* dual cation-doped m-Hf0.5Zr0.5O2 (P21/c) with Al on 6.25% and Gd on 6.25% of cation sites and charge-compensating vacancies on 3.12% of O sites, stress-free, Hf14Zr14Al2Gd2O62 SQS supercell, one configuration: r2SCAN+rVV10 (remark: a more distorted form of the stress-free monoclinic phase is lower) density 7.648 g/cm³, effective polar phonon frequency 336 cm-1